According to HSE06, vanadium incorporated on the Mg sublattice in ZnCdMg₆O₈ [P4/mmm] (site multiplicity 1, Wyckoff letter b, coordinates 0, 0, 0.5) has a double donor level (2+/1+) above E_v of 0.10 eV, a double donor level (2+/1+) below E_c of 2.87 eV, a donor level (1+/0) above E_v of 1.67 eV and a donor level (1+/0) below E_c of 1.30 eV.
At the DD-RSH-CAM level, Se vacancy in Rb2AgAs3Se6 [P21/c] (site 4e at 0.25 0.58 0.96) (remark: further charges may be stable) shows a transition level (2+/0) above E_v of 0.65 eV and a transition level (2+/0) below E_c of 1.98 eV.
According to r²SCAN, N on O's site next to Si on Hf's site in HfO2 [Pca21] has a transition level (3+/1+) above E_v of 1.30 eV and a transition level (1+/1-) above E_v of 1.47 eV.
According to HSE06, Ag on Nb's site in AgNb3O8 [Ibam] (site 8j at 0.24 0.23 0) (remark: further charges may be stable) has a donor level (1+/0) above E_v of 0.10 eV, a donor level (1+/0) below E_c of 2.94 eV, a transition level (0/2-) above E_v of 0.64 eV, a transition level (0/2-) below E_c of 2.40 eV, a triple acceptor level (2-/3-) above E_v of 1.25 eV and a triple acceptor level (2-/3-) below E_c of 1.79 eV.
According to DD-RSH-CAM, a vacant O site in Sc₃YO₆ [P2₁/m] (2e (0.47, 0.25, 0.1)) (remark: further charges may be stable) has a double donor level (2+/1+) above E_v of 4.19 eV, a double donor level (2+/1+) below E_c of 1.23 eV, a donor level (1+/0) above E_v of 4.74 eV and a donor level (1+/0) below E_c of 0.68 eV.
At the r²SCAN level, a complex of C incorporated on the S sublattice and C incorporated on the S sublattice in molybdenite (MoS₂) [P6₃/mmc] shows an acceptor level (0/1-) above E_v of 0.23 eV and a double acceptor level (1-/2-) above E_v of 0.67 eV.
At the r²SCAN with HSE06 band edges level, a Sr self-interstitial in Nb₂Sr₄O₉ [P6₃/m] (remark: further charges may be stable) shows a double donor level (2+/1+) above E_v of 3.34 eV and a double donor level (2+/1+) below E_c of 2.08 eV.
According to HSE06, a vacant S site in Tl₂SiS₃ [P-1] (Wyck. 2i, x/a = 0.13, y/b = 0.51, z/c = 0.23) (remark: further charges may be stable) has a transition level (2+/0) above E_v of 0.89 eV, a transition level (2+/0) below E_c of 1.75 eV, a transition level (0/2-) above E_v of 2.51 eV and a transition level (0/2-) below E_c of 0.13 eV.